gas-phase reaction HfCpCl3 + cyclo[OSiH2OSiH2] → Hf(OSiH2OSiH2Cl)CpCl2, second reactant: a molecular model of a siloxane ring of two Si; surface modeled: silica / ωB97X-D3(BJ) / r(Hf–Cl) of the reacting bond in the first reactant 2.35 Å / Mayer bond order of the first reactant's reacting hafnium–chlorine bond 1.10 / first reactant's Hirshfeld charge on hafnium 0.56 e / second reactant's reacting Si–O bond length 1.68 Å / Si-O Mayer BO (reacting bond, reactant 2) 1.06 / net atomic charge of the reacting Si in reactant 2 by Hirshfeld partitioning 0.5 e
transition state of the gas-phase reaction HfCpCl3 + cyclo[OSiH2OSiH2] → Hf(OSiH2OSiH2Cl)CpCl2, singlet path; second reactant: a molecular model of a siloxane ring of two Si; surface modeled: silica / ωB97X-D3(BJ) / Hf···Cl separation in the bond undergoing cleavage 2.65 Å / Mayer bond order for the Hf-Cl bond being cleaved 0.46 / Si···O separation in the bond undergoing cleavage 1.96 Å / Mayer bond order for the Si-O bond being cleaved 0.54 / length of the forming Hf–O bond 2.08 Å / Mayer bond order (MBO) of the Hf–O bond being formed 0.58
gaseous HfCl2I, name: dichloroiodohafnium / ωB97X-D3(BJ) / centre-to-ligand Hf–Cl distance 2.324 Å / R_Hf–I 2.657 Å / chlorine–hafnium–chlorine angle 119 ° / angle between the Hf–Cl and Hf–I bonds 120 °
gas-phase reaction HfCl4 + cyclo[CH2SiH2CH2SiH2] → Hf(CH2SiH2CH2SiH2Cl)Cl3, second reactant: a molecular model of a carbosilane ring of two Si; surface modeled: a low-k organosilicate / ωB97X-D3(BJ) / r(Hf–Cl) of the reacting bond in the first reactant 2.31 Å / Mayer bond order of the first reactant's reacting hafnium–chlorine bond 1.17 / first reactant's Hirshfeld charge on hafnium 0.66 e / second reactant's reacting Si–C bond length 1.89 Å / Si-C Mayer BO (reacting bond, reactant 2) 1.03 / net atomic charge of the reacting Si in reactant 2 by Hirshfeld partitioning 0.34 e
gaseous HfCl3(OCH2CF3), name: trichloro(2,2,2-trifluoroethoxo)hafnium / ωB97X-D3(BJ) / centre-to-ligand Hf–Cl distance 2.333 Å / R_Hf–O 1.893 Å / chlorine–hafnium–chlorine angle 110 ° / narrowest Cl–Hf–O angle 108 ° / largest Cl–Hf–O bond angle 109 °
insertion channel of the gas-phase SiH₂ + HfCl₄ reaction leading to Hf(SiH₂Cl)Cl₃ / ωB97X-D3(BJ) / r(Hf–Cl) of the reacting bond in the first reactant 2.31 Å / Mayer bond order of the first reactant's reacting hafnium–chlorine bond 1.17 / first reactant's Hirshfeld charge on hafnium 0.66 e
transition state of the gas-phase reaction HfCpCl3 + Si(CH3)(OSiH3)3 → Hf(CH3)CpCl2 + SiCl(OSiH3)3, singlet path; second reactant: a molecular model of a methyl; surface modeled: a low-k organosilicate / ωB97X-D3(BJ) (remark: another of the model's groups binds in the highest saddle, which may lie too low) / Hf···Cl separation in the bond undergoing cleavage 3.06 Å / Mayer bond order for the Hf-Cl bond being cleaved 0.20 / Si···C separation in the bond undergoing cleavage 2.43 Å / Mayer bond order for the Si-C bond being cleaved 0.38 / length of the forming Hf–C bond 2.35 Å / Mayer bond order (MBO) of the Hf–C bond being formed 0.75
gaseous HfCl(NH2)3⁻, doublet, anion of: triamidochlorohafnium / ωB97X-D3(BJ) (remark: the ion is at best metastable) / R_Hf–Cl 2.519 Å / centre-to-ligand Hf–N distance 2.096 Å / narrowest Cl–Hf–N angle 91 ° / largest Cl–Hf–N bond angle 175 ° / smallest N–Hf–N bond angle 91 ° / largest ∠N–Hf–N 137 °
reactant complex of the gas-phase reaction HfCp2Cl2 + Si(OH)(CH3)(OSiH3)2 → Hf(OSi(CH3)(OSiH3)2)Cp2Cl + HCl, singlet; second reactant: a molecular model of a silanol beside a methyl; surface modeled: a low-k organosilicate / ωB97X-D3(BJ) / distance between the Hf and Cl atoms whose bond is broken in the reaction 2.44 Å / Mayer bond index of the Hf-Cl bond that the reaction cleaves 0.89 / distance between the H and O atoms whose bond is broken in the reaction 0.97 Å / Mayer bond index of the H-O bond that the reaction cleaves 0.88 / Hf-O bond distance (bond that forms during the reaction) 4.34 Å / bond order (Mayer) of the Hf–O bond formed on going from reactants to products 0.00
gaseous HfCl3(SH) / PBE0-D3(BJ) / Hf-Cl bond distance, center to ligand 2.308 Å / Hf-S bond distance, center to ligand 2.399 Å / intrinsic atomic orbital (IAO) charge of the central Hf atom 1.18 e / q(Hf) of the central atom from Bader analysis 2.37 e
gas-phase reaction HfCpCl3 + cyclo[OSiH2OSiH2OSiH2OSiH2] → Hf(OSiH2OSiH2OSiH2OSiH2Cl)CpCl2, second reactant: a molecular model of a siloxane ring of four Si; surface modeled: silica / ωB97X-D3(BJ) / r(Hf–Cl) of the reacting bond in the first reactant 2.35 Å / Mayer bond order of the first reactant's reacting hafnium–chlorine bond 1.10 / first reactant's Hirshfeld charge on hafnium 0.56 e / second reactant's reacting Si–O bond length 1.63 Å / Si-O Mayer BO (reacting bond, reactant 2) 1.12 / net atomic charge of the reacting Si in reactant 2 by Hirshfeld partitioning 0.5 e
gaseous HfCl3I / PBE0-D3(BJ) / Hf-Cl bond distance, center to ligand 2.300 Å / Hf-I bond distance, center to ligand 2.671 Å / intrinsic atomic orbital (IAO) charge of the central Hf atom 1.12 e / q(Hf) of the central atom from Bader analysis 2.33 e
reactant complex of the gas-phase reaction HfCpCl3 + Si(OSiH3)3 → HfCpCl2 + SiCl(OSiH3)3, doublet; second reactant: a molecular model of an E′ centre, which is a threefold Si with an unpaired electron; surface modeled: silica / ωB97X-D3(BJ) / distance between the Hf and Cl atoms whose bond is broken in the reaction 2.40 Å / Mayer bond index of the Hf-Cl bond that the reaction cleaves 0.91 / Si-Cl bond distance (bond that forms during the reaction) 3.08 Å / bond order (Mayer) of the Si–Cl bond formed on going from reactants to products 0.11
gaseous HfCl / PBE0-D3(BJ) (remark: spin-orbit coupling is treated only roughly) / Hf-Cl bond distance, center to ligand 2.286 Å / intrinsic atomic orbital (IAO) charge of the central Hf atom 0.31 e / q(Hf) of the central atom from Bader analysis 0.64 e
transition state of the gas-phase reaction HfCpCl3 + SiH(NH2)3 → HfHCpCl2 + SiCl(NH2)3, singlet path; second reactant: a molecular model of a hydride on nitride; surface modeled: silicon nitride / ωB97X-D3(BJ) (remark: another of the model's groups binds in the highest saddle, which may lie too low) / Hf···Cl separation in the bond undergoing cleavage 2.81 Å / Mayer bond order for the Hf-Cl bond being cleaved 0.29 / Si···H separation in the bond undergoing cleavage 2.05 Å / Mayer bond order for the Si-H bond being cleaved 0.23 / length of the forming Hf–H bond 1.89 Å / Mayer bond order (MBO) of the Hf–H bond being formed 0.69
reactant complex for HfCl₄ + SiH₃NHSiH₃ → Hf(N(SiH₃)₂)Cl₃ + HCl in the gas phase, singlet; second reactant: a molecular model of an imide bridge; surface modeled: silicon nitride / ωB97X-D3(BJ) / distance between the Hf and Cl atoms whose bond is broken in the reaction 2.36 Å / Mayer bond index of the Hf-Cl bond that the reaction cleaves 1.05 / distance between the H and N atoms whose bond is broken in the reaction 1.02 Å / Mayer bond index of the H-N bond that the reaction cleaves 0.88 / Hf-N bond distance (bond that forms during the reaction) 2.39 Å / bond order (Mayer) of the Hf–N bond formed on going from reactants to products 0.38
gaseous HfCl3(NHtBu)⁻, doublet, anion of: (tert-butylamido)trichlorohafnium / ωB97X-D3(BJ) / centre-to-ligand Hf–Cl distance 2.447 Å / R_Hf–N 2.055 Å / smallest Cl–Hf–Cl bond angle 95 ° / largest ∠Cl–Hf–Cl 147 ° / narrowest Cl–Hf–N angle 92 ° / largest Cl–Hf–N bond angle 136 °
transition state of the gas-phase reaction HfCpCl3 + B(OH)(OSiH3)2 → Hf(OB(OSiH3)2)CpCl2 + HCl, singlet path; second reactant: a molecular model of boron's hydroxyl; surface modeled: silica / ωB97X-D3(BJ) / Hf···Cl separation in the bond undergoing cleavage 2.83 Å / Mayer bond order for the Hf-Cl bond being cleaved 0.41 / H···O separation in the bond undergoing cleavage 1.41 Å / Mayer bond order for the H-O bond being cleaved 0.18 / length of the forming Hf–O bond 2.07 Å / Mayer bond order (MBO) of the Hf–O bond being formed 0.66
product complex of the gas-phase ligand exchange HfCl4 + Al(N(CH3)2)3 → Hf(N(CH3)2)Cl3 + Al(N(CH3)2)2Cl, total electron spin 0 / ωB97X-D3(BJ) / distance between the Hf and Cl atoms whose bond is broken in the reaction 4.00 Å / Mayer bond index of the Hf-Cl bond that the reaction cleaves 0.00 / distance between the Al and N atoms whose bond is broken in the reaction 1.93 Å / Mayer bond index of the Al-N bond that the reaction cleaves 0.62 / Hf-N bond distance (bond that forms during the reaction) 2.24 Å / bond order (Mayer) of the Hf–N bond formed on going from reactants to products 0.65
gas-phase reaction HfCl4 + Si(NH2)3 → HfCl3 + SiCl(NH2)3, second reactant: a molecular model of a K centre, which is a threefold Si with an unpaired electron; surface modeled: silicon nitride / ωB97X-D3(BJ) / r(Hf–Cl) of the reacting bond in the first reactant 2.31 Å / Mayer bond order of the first reactant's reacting hafnium–chlorine bond 1.17 / first reactant's Hirshfeld charge on hafnium 0.66 e
reactant complex of the gas-phase reaction HfCp2Cl2 + SiH(OSiH3)3 → HfHCp2Cl + SiCl(OSiH3)3, singlet; second reactant: a molecular model of a hydride; surface modeled: silica / ωB97X-D3(BJ) / distance between the Hf and Cl atoms whose bond is broken in the reaction 2.42 Å / Mayer bond index of the Hf-Cl bond that the reaction cleaves 0.91 / distance between the Si and H atoms whose bond is broken in the reaction 1.47 Å / Mayer bond index of the Si-H bond that the reaction cleaves 0.95 / Hf-H bond distance (bond that forms during the reaction) 3.71 Å / bond order (Mayer) of the Hf–H bond formed on going from reactants to products 0.00
gaseous HfCl2(NMe2)⁺, singlet, cation of: dichloro(dimethylamido)hafnium / ωB97X-D3(BJ) / centre-to-ligand Hf–Cl distance 2.288 Å / R_Hf–N 1.937 Å / chlorine–hafnium–chlorine angle 117 ° / angle between the Hf–Cl and Hf–N bonds 111 °
HfCl₄ + SiH₂Cl₂ → HfHCl₃ + SiHCl₃ ligand-exchange transition state in the gas phase, step 1 of 2 along the singlet reaction coordinate / ωB97X-D3(BJ) / distance between the Hf and Cl atoms whose bond is broken in the reaction 2.57 Å / Mayer bond index of the Hf-Cl bond that the reaction cleaves 0.53 / distance between the Si and H atoms whose bond is broken in the reaction 1.59 Å / Mayer bond index of the Si-H bond that the reaction cleaves 0.61 / Hf-H bond distance (bond that forms during the reaction) 2.03 Å / bond order (Mayer) of the Hf–H bond formed on going from reactants to products 0.30
gaseous HfCl2(OtBu)⁻, singlet, anion of: (tert-butoxo)dichlorohafnium / ωB97X-D3(BJ) / centre-to-ligand Hf–Cl distance 2.406 Å / R_Hf–O 1.919 Å / chlorine–hafnium–chlorine angle 129 ° / angle between the Hf–Cl and Hf–O bonds 115 °
gaseous HfCl(NH2)2⁻, singlet, anion of: diamidochlorohafnium / ωB97X-D3(BJ) / R_Hf–Cl 2.432 Å / centre-to-ligand Hf–N distance 2.059 Å / narrowest Cl–Hf–N angle 119 ° / largest Cl–Hf–N bond angle 128 ° / nitrogen–hafnium–nitrogen angle 113 °
the gas-phase reaction HfCpCl3 + SiF(OH)(OSiH3)2 → Hf(OSiF(OSiH3)2)CpCl2 + HCl, second reactant: a molecular model of a silanol beside a fluoride; surface modeled: silica / ωB97X-D3(BJ) / r(Hf–Cl) of the reacting bond in the first reactant 2.35 Å / Mayer bond order of the first reactant's reacting hafnium–chlorine bond 1.10 / first reactant's Hirshfeld charge on hafnium 0.56 e / second reactant's reacting H–O bond length 0.96 Å / H-O Mayer BO (reacting bond, reactant 2) 0.93
the reactant complex of the gas-phase reaction HfCl4 + SiH3OH → Hf(OSiH3)Cl3 + HCl, singlet; second reactant: a molecular model of a lone silanol, in its smallest model; surface modeled: silica / ωB97X-D3(BJ) / distance between the Hf and Cl atoms whose bond is broken in the reaction 2.37 Å / Mayer bond index of the Hf-Cl bond that the reaction cleaves 1.01 / distance between the H and O atoms whose bond is broken in the reaction 0.97 Å / Mayer bond index of the H-O bond that the reaction cleaves 0.91 / Hf-O bond distance (bond that forms during the reaction) 2.30 Å / bond order (Mayer) of the Hf–O bond formed on going from reactants to products 0.33
gaseous HfClBr3⁻, doublet, anion of: tribromochlorohafnium / ωB97X-D3(BJ) / R_Hf–Cl 2.402 Å / centre-to-ligand Hf–Br distance 2.559 Å / smallest Br–Hf–Br bond angle 97 ° / largest ∠Br–Hf–Br 138 ° / narrowest Br–Hf–Cl angle 98 ° / largest Br–Hf–Cl bond angle 138 °
transition state for the insertion reaction HfCl₄ + SiF₂ → Hf(SiClF₂)Cl₃ in the gas phase, step 1 of 2 along the singlet reaction coordinate / ωB97X-D3(BJ) / distance between the Hf and Cl atoms whose bond is broken in the reaction 2.50 Å / Mayer bond index of the Hf-Cl bond that the reaction cleaves 0.65 / Hf-Si bond distance (bond that forms during the reaction) 3.27 Å / bond order (Mayer) of the Hf–Si bond formed on going from reactants to products 0.04 / Si-Cl bond distance (bond that forms during the reaction) 2.45 Å / bond order (Mayer) of the Si–Cl bond formed on going from reactants to products 0.55
gaseous HfCl3(NHMe) / PBE0-D3(BJ) / Hf-Cl bond distance, center to ligand 2.321 Å / Hf-N bond distance, center to ligand 1.973 Å / intrinsic atomic orbital (IAO) charge of the central Hf atom 1.29 e / q(Hf) of the central atom from Bader analysis 2.43 e
gas-phase reaction HfCp2Cl2 + cyclo[NHSiH2NHSiH2] → Hf(NHSiH2NHSiH2Cl)Cp2Cl, second reactant: a molecular model of a silazane ring of two Si; surface modeled: silicon nitride / ωB97X-D3(BJ) / hafnium–chlorine distance across the broken bond in the product 4.30 Å / Hf-Cl Mayer BO (cleaved bond, product) 0.03 / r(Hf–N) for the bond formed in the product 2.09 Å / BO_Mayer(Hf–N) of the new bond in the product 0.97 / r(Si–Cl) for the bond formed in the product 2.08 Å / BO_Mayer(Si–Cl) of the new bond in the product 1.06
gaseous HfCl2(OH), name: dichloro(hydroxo)hafnium / ωB97X-D3(BJ) / centre-to-ligand Hf–Cl distance 2.347 Å / R_Hf–O 1.899 Å / chlorine–hafnium–chlorine angle 122 ° / angle between the Hf–Cl and Hf–O bonds 119 °